First-principles data

Cl|Si3|CN at −2% strain with 25×10¹² electrons per cm² by Quantum ESPRESSO (PBE, charged gate) => band gap change due to the Stark effect 4 meV, applied gate bias 1.67 V, capacitive effective thickness 1.48 nm
CH3|Ge2|Cl at +0.8% strain with 6×10¹² holes per cm² by our DFT code (LDA, rigid bands) => band gap change due to the Stark effect -24 meV
Br|Ge1Si1|Br at +2% strain with 5×10¹² electrons per cm² by VASP (PBE, rigid bands) => band gap change due to the Stark effect 31 meV, capacitive effective thickness 1.92 nm
H/Ge1Si2/H slab under 1% compressive strain at an electron density of 1.5×10¹³ cm⁻² by VASP (PBE, rigid bands) => band gap change due to the Stark effect 90 meV, applied gate bias 2.12 V, capacitive effective thickness 1.70 nm
CN|Ge1Si1|H at +2% strain with 20×10¹² electrons per cm² by our DFT code (LDA, charged gate) => band gap change due to the Stark effect 27 meV
Br|Si2Ge2|CN with 6×10¹² electrons per cm² by our DFT code (LDA, rigid bands) => band gap change due to the Stark effect -122 meV